DFT results

A-La$_2$O$_3$, nitrogen–silicon complex (N$_{O}$–Si$_{La}$), charge +1, spin 1/2, on the O site with 6 La at a mean 2.73 Å, about Cs symmetry, nucleus: O with 4 La at 2.35 to 2.49 Å, 4.73 Å from the atom with the most spin | PBEsol on HSE06 geometries (remark: this charge is never the stable one) | Fermi contact hyperfine coupling a$_{iso}$ of ¹⁷O -8.61 MHz | ¹⁷O anisotropic HFCC A$_{aniso}$ (A∥ = A$_{iso}$ + 2A_aniso) -4.88 MHz | e²qQ/h for ¹⁷O -0.62 MHz | site spin magnetisation (Voronoi-cell integration) 0.032 electrons
monoclinic ZrO$_2$, gallium–tantalum complex (Ga$_{Zr}$–Ta$_{Zr}$), charge 0 | r²SCAN (remark: such values missed their lab check, which had only other elements) | initial-state Zr 3d core-level binding energy shift relative to the pristine crystal for an atom 3.1 Å from the defect center 0.21 eV | initial-state Zr 3d core-level binding energy shift relative to the pristine crystal for an atom 4.4 Å from the defect center -0.13 eV